- ScSnO in P4/nmm: GGA-PBEsol bulk elastic modulus 86 GPa
- Mg₂NbN₃ in P2₁/c: r²SCAN bulk elastic modulus 167 GPa